compound & space group & system & functional & remark & magnetic moment per atom [Bohr magnetons per atom] \\
\hline
MnNi₄Si₄Ge₂ & C2, no. 5 & - & PBEsol & - & 0.34 \\
Sr2FeMoO6 & I4/m & (100) surface, 5.5 Å film & r2SCAN & - & 0.40 \\
Co₂In₃AgCu₄ intermetallic & Amm2, no. 38 & - & TM & - & 0.34 \\
ErAuSn intermetallic & P6₃mc, no. 186 & (10-10) surface, film 4.0 angstroms in thickness & PBEsol & - & 0.83 \\
Pt₂Ni intermetallic & I4₁/amd, no. 141 & (001) surface, film 22.8 angstroms in thickness & vdW-DF-C09 & - & 0.45 \\
FeCo₃Pd₃ intermetallic & Imm2, no. 44 & - & r2SCAN & - & 1.38 \\
Ca₄MnHgO₆ (calcium manganese mercury oxide) & C2/m, no. 12 & - & LDA & - & 0.41 \\
MnFe₂Ga intermetallic & Fm-3m, no. 225 & - & HSE06 & not the ground state & 2.04 \\
CrPdAs & Pnma & (001) surface, 11.3 Å film & PBEsol & - & 1.03 \\
Ru₂CoCu intermetallic & P-6m2, no. 187 & - & r2SCAN & doubtful & 0.44 \\
(101) Tl₂MnCl₂Br₄ surface & I4/mmm, no. 139 & film 5.7 angstroms in thickness & r2SCAN & - & 0.33 \\
Ti₂Co intermetallic & I4/mmm, no. 139 & (110) surface, film 10.4 angstroms in thickness & r2SCAN & - & 0.21 \\
Co₈Si (cobalt silicide) & I4/mmm, no. 139 & (110) surface, film 10.4 angstroms in thickness & r2SCAN & - & 1.57 \\
ErTl intermetallic & Pm-3m, no. 221 & - & MS0 & - & 1.50 \\
Ni₃In intermetallic & P6₃/mmc, no. 194 & (0001) surface, film 10.4 angstroms in thickness & optB88-vdW & - & 0.17 \\
Cr₂InCl₆ (chromium indium chloride) & P-31m, no. 162 & (11-20) surface, film 6.2 angstroms in thickness & PBEsol & - & 0.78 \\
TaMnNi₃Rh₃ intermetallic & Amm2, no. 38 & - & r2SCAN & - & 0.71 \\
RbVBr₃ (rubidium vanadium bromide) & - & (10-10) slab, thickness ≈ 13 Å & r2SCAN & - & 0.60 \\
Fe6SiGe2 & P-62m & - & SCAN & - & 1.45 \\
CoNiCu intermetallic & P4/nmm, no. 129 & (100) surface, film 6.2 angstroms in thickness & PBEsol & - & 0.79 \\
Ta₂Mn₃Si (tantalum manganese silicide) & P6₃/mmc, no. 194 & (10-10) surface, film 8.3 angstroms in thickness & r2SCAN & - & 1.02 \\
MnPt₂Ni₉ intermetallic & - & (0001) slab, t_film ≈ 12 Å, surface ∥ parent {111}_cubic, outermost Ni → Pd & r2SCAN & - & 0.86 \\
CoIn₂ intermetallic & Fddd, no. 70 & (010) surface, film 4.7 angstroms in thickness & HSE06 & - & 0.62 \\
IrNi₃ intermetallic & P4/mmm, no. 123 & (110) surface, film 5.5 angstroms in thickness & r2SCAN & - & 0.81 \\